| formula | space group | case | method | average outward movement of the atoms coordinating the defect site [Å] | maximum atomic displacement in the host lattice [Å] |
|---|---|---|---|---|---|
| MnFe9Co2 | P4/mmm | neutral Fe vacancy (site 4 of 4), 24-atom cell | r²SCAN | -0.110 | 0.114 |